compound & space group & case & functional & remark & calculated bandgap [eV] \\
\hline
RbMoS$_2$ & P2$_1$/m, no. 11 & - & r2SCANh & - & 1.65 \\
ThRh2As & P21/c & - & hybrid DFT (HSE06) & - & 0.00 \\
Cs$_2$Na$_2$SnSi$_{11}$As$_{10}$P$_2$ & Pm, no. 6 & - & G0W0 with spin-orbit coupling & - & 2.19 \\
SrSO$_4$ & I4$_1$/amd, no. 141 & - & hybrid DFT (HSE06) & - & 7.59 \\
Cs$_2$MgTe$_2$ & Ibam, no. 72 & - & DFT (r2SCAN) & - & 2.77 \\
BiAs2PO6 & P-1 & - & r2SCAN+rVV10 & - & 2.78 \\
Hg$_2$Ni$_2$O$_7$ & Fd$\bar{3}$m, no. 227 & - & DFT (r2SCAN) & - & 0.00 \\
Ga2GeO5 & P6/m & - & DFT (r2SCAN) & - & 2.20 \\
CaSnS$_2$ & P2$_1$/m, no. 11 & - & HSE06+D3 & - & 2.27 \\
YMgGaO$_4$ & Pnma, no. 62 & - & DFT (r2SCAN) & - & 4.57 \\
Mg$_2$PCl & I$\bar{4}$2d, no. 122 & - & hybrid DFT (HSE06) & - & 2.65 \\
Sr$_8$Zn$_{15}$PdO$_{24}$ & Pmm2, no. 25 & non-spin-polarized & hybrid DFT (HSE06) & - & 2.55 \\
BeSiSb$_2$ & I$\bar{4}$2d, no. 122 & - & hybrid DFT (HSE06) & - & 0.93 \\
Sr$_5$PtSe$_4$ & R$\bar{3}$m, no. 166 & - & hybrid DFT (HSE06) & - & 2.21 \\
LiLa2O2 & I4/mmm & - & DFT (r2SCAN) & - & 0.00 \\
LiAlGe2N4 & I-42m & - & hybrid DFT (HSE06) & - & 3.97 \\
LiScTi$_2$O$_6$ & R3, no. 146 & - & hybrid DFT (HSE06) & - & 5.22 \\
CsCuMgTe2 & I-4m2 & - & hybrid DFT (HSE06) & - & 2.78 \\
CeSmN2 & I41/amd & - & DFT (r2SCAN) & 4f levels left out & 0.00 \\
Zn$_3$In$_{36}$CrN$_{40}$ & Pm, no. 6 & - & hybrid DFT (HSE06) & - & 0.86 \\
BaMg$_2$N$_2$ & P$\bar{3}$m1, no. 164 & - & hybrid DFT (HSE06) & - & 1.94 \\
Pb4MgTi2WO12 & Pmm2 & - & hybrid DFT (HSE06) & - & 3.30 \\
Pd3Pb3Bi4 & P4/m & - & DFT (r2SCAN) & - & 0.00 \\
LaBe$_3$H$_9$ & C222$_1$, no. 20 & - & DD-r2SCANH with spin-orbit coupling & - & 5.34 \\
Li$_3$NbO$_4$ & I$\bar{4}$2m, no. 121 & - & hybrid DFT (HSE06) & - & 7.10 \\
BiRhTeO$_6$ & P$\bar{3}$1c, no. 163 & - & hybrid DFT (HSE06) & - & 2.59 \\
CsZnIn$_2$As$_3$ & P4$_2$/mmc, no. 131 & - & r2SCAN+rVV10 & - & 0.18 \\
Hf$_3$AsN$_3$ & P4$_2$/mnm, no. 136 & - & hybrid DFT (HSE06) & - & 0.15 \\
Cu$_{16}$Sb$_2$Si$_7$Se$_{23}$ & P1, no. 1 & - & r2SCANh & - & 1.07 \\
K$_{12}$SiTe$_3$F$_{10}$ & Im$\bar{3}$m, no. 229 & - & hybrid DFT (HSE06) & - & 3.46 \\
RuNbO$_4$ & P2$_1$/c, no. 14 & - & r2SCANh & - & 1.04 \\
GaGeS$_2$ & P$\bar{3}$m1, no. 164 & - & r2SCAN+D4 & - & 0.55 \\